IrNiO4 (I41md) | DFT-PBEsol | density of electronic states g(E) within roughly 0.4 eV on either side of the Fermi level 0.622 states/eV per atom | spin polarization around the Fermi energy -0.56 % | shear modulus (VRH average) 48.44 GPa | Hill-averaged Young's modulus 136.0 GPa | C11 458.3 GPa | C12 71.34 GPa
K2HSBr (P21/m) | DFT-r2SCAN | E_f -1.38 eV/atom
Fe5Pt2Ni (Pbam), neutral Ni vacancy, 32-atom simulation cell | DFT-PBEsol | density of electronic states g(E) within roughly 0.4 eV on either side of the Fermi level 1.040 states/eV per atom | spin polarization around the Fermi energy -25.22 % | net spin magnetisation per cell 58 Bohr magnetons | maximum spin magnetic moment on a single atom 2.770 Bohr magnetons
strontium stannate (SrSnO3) (C2221), neutral O self-interstitial, 40-atom cell, μi = μi(pure element) | DFT-HSE06 | defect formation enthalpy ΔHf 0.27 eV
CdI2-type titanium ditelluride, Al atom occupying a Ti lattice site, substitution level 1/9 | vdW-DF-cx | density of electronic states g(E) within roughly 0.4 eV on either side of the Fermi level 0.478 states/eV per atom
AgAl4 (C2/m), Si atom occupying an Al lattice site, substitution level 1/24 | DFT (LDA) | density of electronic states g(E) within roughly 0.4 eV on either side of the Fermi level 0.362 states/eV per atom
W4Te5S3 (Cm) | DFT-r2SCAN (remark: doubtful: it includes the strain energy of another functional's geometry) | energy relative to the composition-weighted average of WS2 and WTe2 in their P63/mmc forms 33.22 meV/atom
BaIr2GaSn (P4/nmm), (1 0 0) face, film 4.4 angstroms in thickness | DFT-r2SCAN | E_surf 0.79 J/m^2